Simulation summary

formula	space group	case	method	remark	result
tetragonal CrTiGe	P4/nmm	-	DFT-r2SCAN	-	bulk modulus 126 GPa
monoclinic NiZnSrO₃	P2₁/m	-	r²SCAN+U	-	net magnetic moment μ 0.00 μB per atom
CuRuO3	P2/m	-	DFT-r2SCAN	-	enthalpy of formation -0.96 eV/atom
Y3AlSb4	P3m1	no spin	r²SCAN+rVV10	-	volume 29.6 Å³ per atom
triclinic Zr₂ScMgO₅N	P1	-	DFT-r2SCAN	-	calculated smallest valence-to-conduction band separation at the same k-point 3.78 eV
Mn2Sc2Se5	I4/mmm	-	r²SCAN+rVV10	the magnetic order is undecided	maximum atomic magnetic moment μ_max 4.20 μB; saturation magnetization 0.03 T; absolute value of the spin polarization at E_F 43 %; FM stabilisation energy against the most favourable competing order -9 meV per magnetic atom
monoclinic MoHf₃As₆	P2₁/m	-	r²SCAN+rVV10	-	volume 19.4 Å³ per atom
FeHgSn2	Aea2	-	DFT-r2SCAN	-	enthalpy of formation 0.19 eV/atom
trigonal TiCsTe₂	P3̄m1	-	DFT-r2SCAN	-	enthalpy of formation -1.01 eV/atom
GaTiO2(AsO4)	P-1	-	r²SCAN+rVV10	-	volume 11.3 Å³ per atom
Ca2MnWO6	P21/c	-	r²SCAN+U	-	shear modulus μ 70 GPa; Young's modulus (Y) 180 GPa
monoclinic Sn₂Pb₂RbCs₃	Cc	start: r²SCAN	derived from DFT (r²SCAN)	-	starting DFT (r2SCAN) gap for G0W0 1.02 eV